DFT results

According to PBE0-D3(BJ)/SMD//B3LYP-D4, the aqueous cleavage of the Si-O bond of Si(OH)-O at a corner of the cube Si8O12, whose other corners bear H (a cluster model of SiO2) by HF with H3O⁺ (microsolvated by 3 additional H2O, c(preassociated etchant) = 1 mol/L, associative path) (remark: this method missed its lab check) has a Gibbs energy barrier at 25 °C (largest rise from the reactants or any minimum reached first) of 78.2 kJ/mol and a log10 of the Eyring rate per bond in s⁻¹ (25 °C, 1 mol/L of preassociated etchant) of -0.9. At the transition-state theory on r²SCAN+rVV10 level, the reaction N-ZrCl2(NH2)* + NH3 → N-ZrCl(NH2)2* + HCl (co-reactant's ligand exchange; following N-H* + ZrCl4 → N-ZrCl3* + HCl and then N-ZrCl3* + NH3 → N-ZrCl2(NH2)* + HCl; the grafted Zr is bonded to one N and three NH2 of the surface) on β-Si3N4(0001) with respective NH2 and NH surface densities of 6.0 and 6.0 nm⁻² (lateral cell size 1.50 nm²) (remark: this method missed its lab check on barriers; the products lie above the transition state) shows a log10 of the rate constant of crossing the barrier in s⁻¹ (from the adsorbed state, 300 °C) of 3.3 and a log10 of the rate constant of crossing the barrier in s⁻¹ (from the adsorbed state, 400 °C) of 4.4. At the ωB97M-V/SMD//B3LYP-D4 level, the second transition state in the aqueous cleavage of the Si-O bond of Si(OH)3-OSn(OH)3 (a cluster model of a silicate of Sn) by HF (3 further explicit waters, etchant at 1 mol/L, associative path; at this point: 2 H transfers) shows a Si-O Wiberg bond order (bond to the leaving group) of 0.58, an intrinsic atomic orbital charge on the central Si of 1.90 e and an intrinsic atomic orbital charge on the leaving O of -1.00 e. According to HSE06 on r²SCAN geometries, a Ga atom (bonded to 4 O; 3.69 Å from the defect) at interstitial H (charge +1; as a hydroxyl; nearest metals Zn at 2.5 Å, Zn at 2.6 Å, Ga at 3.3 Å, Zn at 3.4 Å and In at 3.4 Å) in amorphous InGaZnO4 of low density (5.24 g/cm³) (remark: such values missed their lab check; a learned potential made the glass; includes a lasting rearrangement of the glass) has a quadrupole coupling C_Q of ⁷¹Ga of -31.6 MHz. According to r²SCAN ΔSCF on r²SCAN+rVV10 geometries, an N atom (in NH4, which has no bond to the surface; bonded to 4 H; donating 5 H bonds to O) of reacted NH3 (turned into NH4 (with H from the slab, with no bond to the surface)) on hydroxylated α-Al2O3(0001) substrate with 5.1 × 10¹⁴ terminal and 5.1 × 10¹⁴ bridging OH groups per cm² (surface coverage 0.73 nm⁻²) (remark: other products may be lower) has a core-level N 1s binding energy (from the vacuum level of the adsorbate-free surface, calibrated to one measured line) of 407.03 eV. According to r²SCAN on HSE06 geometries, the Ti–Al complex (Ti_Hf–Al_Zr) in hafnium zirconium oxide HfZrO4 (space group No. 7) (polar orthorhombic phase, Hf and Zr in alternate (001) planes, charge 0, spin 1/2, about C1 symmetry, nucleus: Al with 6 O at 1.92 to 1.98 Å, part of the defect, 1.97 Å from the atom with the most spin) (remark: a lower, rearranged state exists; the isotropic part lacks core polarization) has an isotropic ²⁷Al hyperfine coupling a of -22.8 MHz and an axial ²⁷Al hyperfine coupling b (A∥ = a + 2b) of 0.76 MHz. At the B3LYP-D4/C-PCM level, the second transition state in the aqueous cleavage of the Si-O bond of Si(OH)3-OC(O)CH3 (a cluster model of deposited SiO2) by acid hydrolysis with H3O⁺ (3 further explicit waters, etchant at 1 mol/L, associative path; at this point: Si-O breaks and H transfer) shows a Si-O distance (bond to the leaving group) of 2.288 Å and a magnitude of the imaginary frequency of 138 cm-1. At the HISS level, a normal Ge–Ge bond with one extra O near the interface of Ge(001) with nitrided GeO2 (d_int = 1.1 Å (in Ge, from interface #2)) (remark: one site in one model; the defect moves or rebonds away from this site; not checked against measurements) shows a passivation reaction energy (negative if exothermic) exchanging atoms with O2 molecules (Fermi level at mid-gap of Ge) of -2.29 eV and a passivation reaction energy (negative if exothermic) from H2O, releasing H2 (Fermi level at mid-gap of Ge) of 0.47 eV. According to LAK on r²SCAN geometries, an O atom (bonded to 1 Ga and 3 Zn; 1.97 Å from the defect) at an O vacancy (charge +2; the missing O was bonded to 1 Ga and 3 Zn; nearest metals Ga at 2.1 Å, Zn at 2.3 Å, Zn at 2.4 Å, Zn at 2.5 Å and Zn at 3.2 Å) in amorphous GaZnO_x (Ga/Zn = 1/2) (remark: such values missed their lab check; a learned potential made the glass) has a quadrupole coupling C_Q of ¹⁷O of -3.93 MHz. According to harmonic transition-state theory on optB88-vdW//rev-vdW-DF2, H2* → 2 H* on silicon-terminated tetragonal WSi2(112) precovered with 7.2 fluorine atoms per square nanometre (lateral cell area: 1.24 nm²) (remark: the same calculation in rev-vdW-DF2 missed its lab check on clean surfaces' barriers; the surface itself rearranges; may include a further rebuilding of the surface) has a log10 of the forward rate constant in s⁻¹ (200 °C) of -0.9, a log10 of the forward rate constant in s⁻¹ (300 °C) of 1.0, a log10 of the forward rate constant in s⁻¹ (400 °C) of 2.3, a log10 of the backward rate constant in s⁻¹ (300 °C, per site at unit coverages) of -0.1 and a log10 of the reaction probability per collision from the gas (300 °C, if the layer doesn't block it) of -10.7. According to detailed balance with unit sticking on optB88-vdW//rev-vdW-DF2, AlBr3 adsorbed on Al-terminated D023-ZrAl3(110) (remark: the same calculation in rev-vdW-DF2 missed its lab check on binding energies) has a log10 of the desorption rate constant in s⁻¹ (200 °C) of -7.4, a log10 of the desorption rate constant in s⁻¹ (300 °C) of -3.3 and a log10 of the desorption rate constant in s⁻¹ (400 °C) of -0.4. At the r²SCAN+rVV10//rev-vdW-DF2 level, the reaction CH3OH* → CH3* + OH* on Mo(321) precovered with 10.8 F per nm² (1.11 nm² cell) (remark: the same calculation in rev-vdW-DF2 missed its lab check on clean surfaces' barriers; a structure isn't fully relaxed) shows an activation barrier from the adsorbed reactant of 0.90 eV, a reverse activation barrier from the separately adsorbed products of 2.05 eV, an energy of the transition state relative to the gas-phase reactant of 0.16 eV and an energy of the transition state less that on the clean surface, both relative to the gas of 0.59 eV. According to TASK on r²SCAN+rVV10 geometries, an MFM capacitor at V = 0 (film: Pca21 Hf0.5Zr0.5O2 (001), both electrodes: W (110)) (8 cation planes thick, ordered alloy, bcc W strained to fit the film, abrupt single-domain model, polarization relative to cubic fluorite, Nb replacing the metal in the top electrode's first plane, P pointing toward the top interface) (remark: not checked against measurements) has a shift of the top interface's electron barrier from the unmodified interface's of -0.95 eV. At the r2SCAN meta-GGA level, the Al_W-O_i pair in cubic W (space group No. 229) (108-site supercell, pair separation 3.64 Å, 1 common host neighbor, O coordinated by 4 W) shows a shortest O-W distance of 1.95 Å. According to r²SCAN (VASP), H in an interstitial site at the coherent twin boundary with (111) twin plane in cubic Au (space group No. 225) (remark: not checked against measurements) has a segregation energy (on the lowest site in the fault, negative if bound) of -0.030 eV. According to rev-vdW-DF2, an ordered monolayer of the amine C18H39N (R-NH2 → RNH2*, R = octadecyl) on Ag(111) (clean surface) (molecular coverage 5.56 nm⁻², 2 per periodic cell) (remark: this kind of calculation missed its lab check; such changes were mostly too negative; not every molecule is bonded to the surface) has a change in work function on coating of -1.88 eV. At the r²SCAN on HSE06 geometries level, the O–Ge complex (O_C–Ge_C) in cubic C (space group No. 227) (charge +1, spin 1/2, about Cs symmetry, nucleus: C with 4 C at 1.53 to 1.55 Å, 2.33 Å from the atom with the most spin) shows a net spin on the atom (in its Voronoi cell) of 0.030 electrons. At the r²SCAN+rVV10 on rev-vdW-DF2 geometries level, an ordered monolayer of the carboxylic acid C5H10O2 (R-COOH → RCOO* + H*, R = butyl, H* on a surface anion) on unfunctionalized MgO(100) (molecular coverage 4.55 nm⁻², 2 per periodic cell) (remark: not checked against measurements) shows a reaction energy per molecule (from the uncoated surface and the gas, negative if favourable) of -1.95 eV. According to DFT (PBEsol), a perovskite-type SrTiO3/SrHfO3 superlattice with (001) interfaces (2/2 superlattice, fully relaxed, space group Pmc2₁, pseudocubic axes with a ≤ b) (remark: not checked against measurements; omits the quantum motion that keeps real SrTiO3 non-polar) has a mean polar displacement of Ti along a of 0.131 Å, a mean polar displacement of Ti along b of 0.131 Å and a mean polar displacement of Ti along c of 0.000 Å. According to ωB97X-D3(BJ), the product complex of the gas-phase protolysis TaH3Cp2 + PH3 → TaH3(PH2)Cp + CpH (multiplicity = 1) has a H-C distance (bond that the reaction forms) of 1.10 Å and a H-C Mayer bond order (bond that the reaction forms) of 0.92. According to HSE06 hybrid DFT, Ga-site Re in monoclinic Ga2O3 (charge +1, spin 3/2, on the Ga site with 6 O at a mean 2.00 Å, about Cs symmetry, nucleus: Ga with 6 O at 1.91 to 2.14 Å, 3.15 Å from the atom with the most spin, mean of 2 alike) has a quadrupole coupling eQVzz/h of ⁶⁹Ga of 11.9 MHz, a field-gradient asymmetry η of 0.54, a net spin on the atom (in its Voronoi cell) of 0.007 electrons, a net s spin on the atom (in its PAW sphere) of 0.005 electrons and a net p spin on the atom (in its PAW sphere) of 0.003 electrons. According to PBEsol on r²SCAN geometries, vacancy-assisted Pd migration in tetragonal Nb-Al compound NbAl3 (space group No. 139) (substituting for Al, as a complex with a vacant Al site) (remark: not checked against measurements; activation energies built on it missed their lab check) has a migration barrier (within the (001) plane) of 1.97 eV, a upper bound on the migration barrier (in all three dimensions) of 2.05 eV and a top of the highest hop in which the guest moves (above the lowest guest-vacancy pair) of 1.98 eV. According to r2SCAN meta-GGA, an In atom (bonded to 6 O; 2.59 Å from the defect) at interstitial H (charge +1; as a hydroxyl; nearest metals In at 2.4 Å, Zn at 2.5 Å, Zn at 2.6 Å, In at 2.6 Å and In at 2.6 Å) in amorphous In-Ga-Zn oxide (In:Ga:Zn = 3:1:1) (remark: not checked against measurements; a learned potential made the glass; without the cell's charged background, about 0.2 eV higher per unit of positive charge; with the core hole its sign may differ) has an initial-state In 1s binding-energy shift (relative to its element's mean in the defect-free film) of -0.32 eV and an initial-state In 1s binding-energy shift (relative to the same atom without the defect) of 0.31 eV. According to HSE06 on r²SCAN geometries, an O atom (bonded to 1 Ga and 3 Zn; 3.75 Å from the defect) at interstitial H (charge +1; as a hydroxyl; nearest metals Ga at 2.5 Å, Zn at 2.6 Å, In at 3.0 Å, Zn at 3.0 Å and Zn at 3.1 Å) in amorphous In-Ga-Zn oxide (In:Ga:Zn = 1:3:6) (remark: such values missed their lab check; a learned potential made the glass) has a quadrupole coupling C_Q of ¹⁷O of -2.13 MHz. According to PBE0-D3(BJ)/SMD//B3LYP-D4, the aqueous cleavage of the Ge-Si bond of Ge(OH)F2-SiH3 (a cluster model of SiGe) by HF (3 further explicit waters, etchant at 1 mol/L, associative path) (remark: this method missed its lab check; ωB97M-V's barriers for Ge and SiGe are far above those from measured etch rates) has a Gibbs energy barrier at 25 °C (largest rise from the reactants or any minimum reached first) of 188.4 kJ/mol and a log10 of the Eyring rate per bond in s⁻¹ (25 °C, 1 mol/L of etchant) of -20.2. At the rev-vdW-DF2 level, ScCp3 adsorbed on Al/Sc-terminated Al3Sc(111) precovered with 15.3 Al per nm² (lateral cell area: 2.03 nm²) (remark: the surface itself rearranges) shows a net Bader charge on the adsorbate of -0.13 e, a work function change on adsorption of -0.98 eV and a highest harmonic wavenumber of the adsorbate of 3167 cm-1. According to r²SCAN with a full core hole, an O atom (neighbours Ga at 1.86 Å (which has 4 O), In at 2.18 Å (6 O), In at 2.18 Å (6 O)) in amorphous mixed oxide of indium, gallium and zinc in the atomic proportions 4:2:3 (quenched sample no. 5, free of defects, convolved with a 1 eV broadening function, energies calibrated on the observed peak of ZnO) (remark: not checked against measurements; a learned potential made the glass) has a peak cross-section of the O K-edge absorption (1st of 3 peaks) of 1.10 Mb, a peak cross-section of the O K-edge absorption (2nd of 3 peaks) of 0.83 Mb and a peak cross-section of the O K-edge absorption (3rd of 3 peaks) of 0.73 Mb. According to HSE06 hybrid DFT, the O–H complex (O_i–H_i) in monoclinic HfO2 (spin magnetic moments of 1 and 0 μB in charge states -2 and -3, respectively, metastable in charge state -2) (remark: one charge is never the lowest (negative U); the pair isn't bound at some charges; such barriers missed their lab check, and real ones can be far lower) has a classical capture barrier from the configuration-coordinate curves (electron capture at charge -2) of 0.08 eV and a Marcus capture barrier (electron capture at charge -2) of 0.17 eV. At the DD-RSH-CAM level, B-site Ir in cubic BP (remark: a charge may not be stable) shows a lowest stable charge of -1 e. At the HSE06-D3(BJ)//r²SCAN+rVV10 level, the ligand transfer F* + In(CH3)3 → CH3* + InF(CH3)2, which hands CH3 to a top Al atom (originally bonded to 5 F) on (01-12) surface of α-AlF3 at its pentacoordinate site (A = 1.92 nm² per surface cell) (remark: not checked against measurements) shows an adsorption energy before reaction (negative if bound) of -1.73 eV, a reaction energy (from the separated reactants to the separated products) of 1.54 eV, a reaction energy (from the separated reactants to the adsorbed products, before desorption) of -1.18 eV and a desorption energy of the gaseous product of 2.72 eV. According to transition-state theory on r²SCAN+rVV10, the reaction Si-C + HCl → Si-Cl + H-C of one molecule with one Si-C bond in hydrogenated amorphous silicon carbide (a-SiC:H, 42 at.% H, Si40C44H60 cell) (for cleavage of one typical Si–C bond of length 1.88 Å, Si center bound to 4 C, departing C bound to 2 H and 2 Si, angles at C of 107°, 108° and 111° to the bond) (remark: not checked against measurements; the glass is a bond-switching model; no tunnelling or back reaction) has a log10 of the prefactor in s⁻¹ (including the zero-point term, 25 °C) of 10.9, a log10 of the rate constant in s⁻¹ (once the molecule is beside the bond, 400 °C) of -6.1, a log10 of the rate per bond in s⁻¹ (in equilibrium with the gas at 1 bar, 400 °C) of -10.9, a log10 of the prefactor in s⁻¹ (including the zero-point term, 400 °C) of 11.7, a log10 of the rate constant in s⁻¹ (once the molecule is beside the bond, 900 °C) of 1.7 and a log10 of the rate per bond in s⁻¹ (in equilibrium with the gas at 1 bar, 900 °C) of -3.9. At the optB86b-vdW on r²SCAN geometries level, vacancy-assisted Re migration in tetragonal Ti2CN (space group No. 141) (ordered compound, not a random alloy, X_Ti–V_Ti pair (X = migrating atom)) (remark: the same calculation in r2SCAN missed its lab check) shows an activation energy of diffusion at a fixed vacancy concentration of 3.97 eV.